DFT results

DFT-HSE06 predicts that near-interface Sn_Ga with added H in a-SiO2/a-InGaZnO4 (model 2) (d_int = 3.9 Å (in a-InGaZnO4, from interface #1)) (remark: one site in one model; not checked against measurements) has a binding energy (positive if bound) relative to a free H atom (Fermi level at the VBM of amorphous InGaZnO4) of 5.38 eV, a binding energy (positive if bound) relative to a free H atom (Fermi level at mid-gap of amorphous InGaZnO4) of 4.07 eV and a binding energy (positive if bound) relative to a free H atom (Fermi level at the CBM of amorphous InGaZnO4) of 2.76 eV. DFT-r2SCAN predicts that N on C's site with added H near the interface of SiO2 on 4H-SiC(11-20) (2.4 Å deep in the 4H-SiC, measured from interface 1) (remark: one site in one model; not checked against measurements) has a binding energy (positive if bound) relative to a free H atom (charge +1 before and after) of 1.77 eV. DFT-HSE06 gives O vacancy with added H near the amorphous HfO2/amorphous In2O3 interface (d_int = 0.6 Å (in a-In2O3, from interface #1)) (remark: one site in one model; a lower structure may be missing; the passivant doesn't stay bonded at the defect; not checked against measurements) a binding energy (positive if bound) relative to a free H atom (charge +2 before and after) of 2.89 eV. DFT-r2SCAN gives Sn on In's site with added H near the interface of amorphous Al2O3 on bixbyite In2O3(001) (6.6 Å into the bixbyite In2O3 from interface 1) (remark: one site in one model; not checked against measurements) a binding energy (positive if bound) relative to a free H atom (Fermi level at the VBM of bixbyite In2O3) of 3.86 eV, a binding energy (positive if bound) relative to a free H atom (Fermi level at mid-gap of bixbyite In2O3) of 3.02 eV and a binding energy (positive if bound) relative to a free H atom (Fermi level at the CBM of bixbyite In2O3) of 2.19 eV.